polar orthorhombic (Pca21) Hf0.5Zr0.5O2 with Ba on 3.12% of the cation sites and compensating vacancies on 1.56% of the O sites ((111) film at -3% biaxial strain, one quasi-random Zr16Hf15BaO63 cell) was studied in DFT (PBEsol) (remark: not checked against measurements), where its lattice constant a equals 5.193 Å, its lattice constant b equals 4.988 Å and its lattice constant c equals 5.030 Å. Within rev-vdW-DF2 on r2SCAN+rVV10 geometries, the reaction Si-Si + HF → Si-F + H-Si of one molecule with one Si-Si bond in hydrogenated amorphous silicon, with 10% H (modelled as H12Si108) (at one 2.43 Å bond picked for a low product, with the attacked Si bonded to 4 Si, and the leaving Si to 4 Si at angles of 62°, 91° and 119° to the bond) (remark: not checked against measurements; a learned potential made the glass; some cells of the glass have a lower form) is found to have an energy of the molecule beside the bond before it reacts (relative to the free gas and the empty glass) of 0.00 eV. Within CCSD(T)//ωB97X-D3(BJ), the unimolecular decomposition of MgClBr(g) to MgBr(g) and Cl(g) (remark: not checked against measurements) is found to have a bond dissociation energy at 0 K of 4.72 eV. Within DFT (r2SCAN), the 180° domain wall on (10-10) in wurtzite AgI (the zigzag inversion boundary IDB*) (remark: not checked against measurements) is found to have a wall energy of 11.2 mJ/m², a barrier for the whole wall to move one step of 63.5 mJ/m² and a change in polarization across the wall of 42.5 μC/cm².